Q: What does scalar-relativistic LDA give for an isolated pair of neutral He and Pt atoms (lowest electronic state found, classical scattering by the repulsive part of the potential, by centre-of-mass energy) (remark: not checked against measurements)?
A: The transport cross section at 100 eV is 1.65 Å², the transport cross section at 300 eV is 0.906 Å², the transport cross section at 1000 eV is 0.401 Å² and the transport cross section at 3000 eV is 0.161 Å².

Task: estimate the scalar-relativistic Hartree-Fock result for a pair of neutral Co and Au atoms in vacuum (lowest electronic state found, classical scattering, repulsive part of the potential, vs. center-of-mass energy) (remark: not checked against measurements).
Answer: transport cross section at 100 eV 4.56 Å², transport cross section at 300 eV 2.84 Å², transport cross section at 1000 eV 1.61 Å² and transport cross section at 3000 eV 0.905 Å²

Task: estimate the scalar-relativistic LDA result for a pair of neutral N and Xe atoms in vacuum (lowest electronic state found, classical scattering, repulsive part of the potential, vs. center-of-mass energy) (remark: not checked against measurements).
Answer: transport cross section at 100 eV 3.16 Å², transport cross section at 300 eV 1.83 Å², transport cross section at 1000 eV 0.868 Å² and transport cross section at 3000 eV 0.386 Å²

Task: estimate the scalar-relativistic r2SCAN result for a pair of neutral F and Ne atoms in vacuum (lowest electronic state found, classical scattering, repulsive part of the potential, vs. center-of-mass energy) (remark: not checked against measurements).
Answer: transport cross section at 100 eV 1.62 Å², transport cross section at 300 eV 0.862 Å², transport cross section at 1000 eV 0.382 Å² and transport cross section at 3000 eV 0.143 Å²

Q: What does scalar-relativistic LDA give for an isolated Mo⁰–Mo⁰ atom pair (lowest electronic state found, classical scattering, repulsive part of the potential, vs. center-of-mass energy) (remark: not checked against measurements)?
A: The transport cross section at 100 eV is 4.28 Å², the transport cross section at 300 eV is 2.94 Å², the transport cross section at 1000 eV is 1.73 Å² and the transport cross section at 3000 eV is 0.914 Å².

Q: What does scalar-relativistic PBE0 give for a pair of neutral Si and Cd atoms in vacuum (lowest electronic state found, classical scattering, repulsive part of the potential, vs. center-of-mass energy) (remark: not checked against measurements)?
A: The transport cross section at 100 eV is 3.77 Å², the transport cross section at 300 eV is 2.33 Å², the transport cross section at 1000 eV is 1.18 Å² and the transport cross section at 3000 eV is 0.567 Å².

Q: What does scalar-relativistic MP2 give for a pair of neutral F and Cr atoms in vacuum (lowest electronic state found, classical scattering, repulsive part of the potential, vs. center-of-mass energy) (remark: not checked against measurements; less sure, as one determinant describes the pair poorly)?
A: The transport cross section at 3000 eV is 0.266 Å².

Task: estimate the scalar-relativistic ωB97M-V result for a pair of neutral B and Rh atoms in vacuum (lowest electronic state found, classical scattering, repulsive part of the potential, vs. center-of-mass energy) (remark: not checked against measurements).
Answer: transport cross section at 100 eV 2.25 Å², transport cross section at 300 eV 1.34 Å², transport cross section at 1000 eV 0.620 Å² and transport cross section at 3000 eV 0.269 Å²